Simulation summary

ZrSi₂CGe₂ (Imm2, orthorhombic), -3% biaxial strain in the (100) plane | PET-OMat-S (machine-learned potential) | energy difference ΔE with respect to the unstrained lattice 16.41 meV/atom | average in-plane normal stress (+ tensile, − compressive) -4.192 GPa
MgZn₂O₃ (P3m1, trigonal), +3% biaxial strain in the (0001) plane | optB88-vdW | energy difference ΔE with respect to the unstrained lattice 15.30 meV/atom | average in-plane normal stress (+ tensile, − compressive) 6.493 GPa